Simulation summary

Calculations on ZrSnSe₃ in P2₁/m, #11 with rev-vdW-DF2 yield a binding energy E_b between chains of 314 meV/Å.